Computed values

At the ωB97M-V/SMD//B3LYP-D4 with no outer waters level, aqueous [In(H2PO4)3(H2O)3] (octahedral, singlet, ligand bound by 3 phosphoryl O, protonated at phosphoryl O ×6; ligand, in any protonation state: phosphate) shows an In partial atomic charge (IAO) of 1.59 e, an average net charge per H<sub>2</sub>PO<sub>4</sub> ligand from IAO population analysis of -0.66 e, a mean IAO fragment charge per aquo ligand of 0.13 e and an IAO charge on the most positive H of 0.442 e.